Simulation summary

1. Tl3SeF (P2_1/m), (010) slab, 8.5 Å film: PBEsol surface energy 0.2 J/m²
2. Zr3NbN3 (Cmcm), (001) surface, 9.2 Å film: PET-OMat-S (machine-learned potential) surface energy 1.4 J/m²
3. Zn4Au2Zr3 (C2/m), (001) slab, 7.0 Å film: r²SCAN surface energy 1.4 J/m²
4. Sc3Zr (P4/mmm), (110) surface, 4.5 Å film: HSE06 (remark: doubtful: it includes the strain energy of another functional's geometry) surface energy 1.1 J/m²
5. ordered Cd0.5Hg0.5S (Pna2_1), (100) slab, 14.3 Å film: PBEsol surface energy 0.3 J/m²
6. AuMoTi2 (Fm-3m), (110) slab, 6.7 Å film: r²SCAN surface energy 2.1 J/m²
7. Hg3SSe2 (Cmc2_1), (100) slab, 19.2 Å film: PBEsol surface energy 0.2 J/m²
8. MoLuRa2O6 (Fm-3m), (110) slab, 11.8 Å film: r²SCAN surface energy 1.3 J/m²